Calculated properties

sodium lithium chromium oxide NaLi₂CrO₄ in I4̄2m, tetragonal, (100) face, 5.0 Å thick film
functional: HISS
remark: doubtful: this k-mesh is coarse for a metal
ionization energy: 6.88 eV

Al2PAs in Pmn21, (100) surface, 3.9 Å film
functional: r2SCAN
ionization energy: 6.06 eV

Po₃Bi₂ in R3̄m, rhombohedral, freestanding sheet, 1L
functional: TASK
ionization energy: 5.02 eV

cesium magnesium chloride Cs₂MgCl₄ in I4/mmm, tetragonal, (001) face, 8.4 Å thick film
functional: N12-SX
ionization energy: 6.45 eV